Calculated properties

With r²SCAN+U, we obtain for Al2GeNiO6 in P-3m1 a heat of formation of -2.43 eV/atom.

Calculations on PmCrO3 in Pnma with r²SCAN yield a heat of formation of -3.18 eV/atom.

Calculations on Cu2Pb5S7Sr in P1 with r²SCAN yield a heat of formation of -0.79 eV/atom.

With HSE, we obtain for Cu3LiS7Si2Zn in Cc a heat of formation of -0.78 eV/atom.

Calculations on LaS3Sb in Pna21 with r²SCAN yield a heat of formation of -1.39 eV/atom.

Calculations on BiPd4Pt5 in I4/mmm with r²SCAN+rVV10 yield a heat of formation of -0.10 eV/atom.

With r²SCAN, we obtain for La2LiS3 in P-3m1 a heat of formation of -2.18 eV/atom.

Calculations on CaHg2Pd9 in Fmmm with r²SCAN yield a heat of formation of -0.28 eV/atom.

Calculations on La2Lu3MoSb2Y in P-6m2 with r²SCAN yield a heat of formation of -0.67 eV/atom.

With HSE, we obtain for Cs2Cu2ThS4 in Pbam a heat of formation of -1.34 eV/atom.

With r²SCAN, we obtain for Ta2Si in I4/mcm a heat of formation of -0.61 eV/atom. As measured, Ta2Si (I4/mcm) has a formation enthalpy of -125.6 kJ/mol (298 K).

Calculations on CSc2 in R-3m with r²SCAN+D4 yield a heat of formation of -0.59 eV/atom.